Calculated properties

1. monoclinic B2O2S (P2_1/m): r²SCAN+rVV10 theoretical band gap Eg 4.27 eV
2. AuSbO2 (Ama2): r²SCAN+rVV10 net magnetic moment μ 0.00 μB/atom